{"formula": "C22H20N6NiS4", "sg": "P-1", "xc": "r2SCAN+rVV10", "hole mass (at 5° from the normal to the ac plane) [m_e]": 12, "hole mass (at 3° from a) [m_e]": 26}
{"formula": "CsAgLaBr5", "sg": "#15", "xc": "r2SCAN+rVV10", "hole mass (at 10° from a) [m_e]": 1.5, "hole mass (at 10° from the normal to the ab plane) [m_e]": 3.1, "hole mass (along b) [m_e]": 4.0}
{"formula": "Ac2O2(CO3)", "sg": "#63", "xc": "r2SCAN meta-GGA", "hole mass (along b) [m_e]": 1.3, "hole mass (along a) [m_e]": 1.5, "hole mass (along c) [m_e]": 5.5}
{"formula": "K3DyAs2S8", "sg": "#15", "xc": "r2SCAN+rVV10", "hole mass (at 10° from the normal to the bc plane) [m_e]": 0.93, "hole mass (along b) [m_e]": 1.0, "hole mass (at 10° from c) [m_e]": 5.0}
{"formula": "Sr3CuNb2O9", "sg": "#12", "xc": "r2SCAN meta-GGA", "hole mass (along [10−1]) [m_e]": 0.61, "hole mass (at 22° from [101]) [m_e]": 14, "hole mass (along b) [m_e]": 14}
{"formula": "platinum dioxide (PtO2)", "sg": "#166", "xc": "r2SCAN+rVV10", "hole mass (in the ab plane) [m_e]": 2.6, "hole mass (along c) [m_e]": 4.1}
{"formula": "Li2AgPtCl8", "sg": "P-1", "xc": "r2SCAN meta-GGA", "hole mass (along [1−10]) [m_e]": 0.23, "hole mass (along c) [m_e]": 9.1}
{"formula": "Rb2SiBrCl5", "sg": "#107", "xc": "r2SCAN+rVV10", "hole mass (in the ab plane) [m_e]": 2.5, "hole mass (along c) [m_e]": 1.0}
{"formula": "AuGeP", "sg": "#160", "xc": "r2SCAN meta-GGA", "hole mass (in the ab plane) [m_e]": 0.40, "hole mass (along c) [m_e]": 0.26}
{"formula": "KAgAl2Cl8", "sg": "#148", "xc": "r2SCAN+rVV10", "hole mass (in the ab plane) [m_e]": 5.3}
{"formula": "LaVO2(IO3)4·H2O", "sg": "#4", "xc": "r2SCAN meta-GGA", "hole mass (at 11° from the normal to the ab plane) [m_e]": 5.6, "hole mass (at 11° from a) [m_e]": 14, "hole mass (along b) [m_e]": 14}
{"formula": "C9H20Cl4N4O2Si", "sg": "P21", "xc": "r2SCAN+rVV10", "hole mass (at 7° from c) [m_e]": 3.6, "hole mass (at 7° from the normal to the bc plane) [m_e]": 21}
{"formula": "C18H16", "sg": "#14", "xc": "r2SCAN+rVV10", "hole mass (along b) [m_e]": 1.7}
{"formula": "Sr2BiTaO6", "sg": "P4mm", "xc": "r2SCAN meta-GGA", "hole mass (in the ab plane) [m_e]": 7.4, "hole mass (along c) [m_e]": 0.16}
{"formula": "Mg2InNbN4", "sg": "#31", "xc": "r2SCAN meta-GGA", "hole mass (along a) [m_e]": 2.1, "hole mass (along c) [m_e]": 2.9, "hole mass (along b) [m_e]": 5.0}
{"formula": "ScHBr2", "sg": "#194", "xc": "r2SCAN+rVV10", "hole mass (in the ab plane) [m_e]": 1.6, "hole mass (along c) [m_e]": 0.69}
{"formula": "LiAgPuF6", "sg": "#163", "xc": "r2SCAN meta-GGA", "hole mass (in the ab plane) [m_e]": 21, "hole mass (along c) [m_e]": 9.7}
{"formula": "RbCe2CuS4", "sg": "#63", "xc": "r2SCAN+rVV10", "hole mass (along a) [m_e]": 24}
{"formula": "CaGdAgS3", "sg": "#12", "xc": "r2SCAN meta-GGA", "hole mass (along b) [m_e]": 0.30, "hole mass (along c) [m_e]": 0.67}
{"formula": "C6H12N2O2S", "sg": "#2", "xc": "r2SCAN+rVV10", "hole mass (at 10° from c) [m_e]": 5.7, "hole mass (at 24° from [110]) [m_e]": 14, "hole mass (at 19° from the normal to the bc plane) [m_e]": 25}
{"formula": "K3LaPr2Te6", "sg": "#12", "xc": "r2SCAN+rVV10", "hole mass (along b) [m_e]": 0.48, "hole mass (along a) [m_e]": 0.48, "hole mass (normal to the ab plane) [m_e]": 2.1}
{"formula": "RbAgB2Cl8", "sg": "R-3", "xc": "r2SCAN+rVV10", "hole mass (in the ab plane) [m_e]": 2.7, "hole mass (along c) [m_e]": 27}
{"formula": "CdSnGeO5", "sg": "#15", "xc": "r2SCAN meta-GGA", "hole mass (along [10−1]) [m_e]": 2.7, "hole mass (at 4° from [101]) [m_e]": 6.3}
{"formula": "YbYS3", "sg": "#63", "xc": "r2SCAN meta-GGA", "hole mass (along c) [m_e]": 1.2, "hole mass (along a) [m_e]": 2.3, "hole mass (along b) [m_e]": 5.4}
{"formula": "YMo2F11", "sg": "#72", "xc": "r2SCAN+U", "hole mass (along b) [m_e]": 4.0}
{"formula": "Na2TeCl6", "sg": "#148", "xc": "r2SCAN+rVV10", "hole mass (in the ab plane) [m_e]": 13, "hole mass (along c) [m_e]": 7.3}
{"formula": "KSnAsS5", "sg": "#55", "xc": "r2SCAN+rVV10", "hole mass (along c) [m_e]": 1.1, "hole mass (along a) [m_e]": 8.6, "hole mass (along b) [m_e]": 9.1}
{"formula": "C10H7N3O5Zn", "sg": "Cc", "xc": "r2SCAN+rVV10", "hole mass (at 2° from c) [m_e]": 7.6, "hole mass (at 2° from the normal to the bc plane) [m_e]": 20, "hole mass (along b) [m_e]": 40}
{"formula": "Cu2GaAlO2(AsO4)2", "sg": "#4", "xc": "r2SCAN meta-GGA", "hole mass (along a) [m_e]": 7.0, "hole mass (along b) [m_e]": 37}
{"formula": "CsBe2VCl8", "sg": "#148", "xc": "r2SCAN+U+rVV10", "hole mass (in the ab plane) [m_e]": 2.9, "hole mass (along c) [m_e]": 18}
{"formula": "Li6CuB4O10", "sg": "P-1", "xc": "r2SCAN meta-GGA", "hole mass (at 16° from [1−10]) [m_e]": 22}
{"formula": "NaNbAs2O7", "sg": "#1", "xc": "r2SCAN meta-GGA", "hole mass (at 10° from [101]) [m_e]": 2.1, "hole mass (at 13° from [110]) [m_e]": 5.9, "hole mass (at 14° from [1−1−1]) [m_e]": 11}